Crystal  Space group  System  Functional  Result
Y2Zr3C4  R-3m  -  DFT-r2SCAN  D_calc 5.70 g cm⁻³; formation energy with respect to competing phases 31 meV per atom; cohesion energy 6.97 eV atom⁻¹; density of states at the Fermi energy 0.29 per eV per atom
Hg2Ti2O  P-3m1, no. 164  -  DFT-r2SCAN  volume per atom 15.8 Å^3/atom
NiAs-type NbS  P63/mmc  -  DFT-PBE  heat of formation -0.96 eV atom⁻¹
chalcopyrite copper aluminium disulphide  I-42d, no. 122  (110) surface plane  DFT-r2SCAN  specific surface energy 0.64 J m-2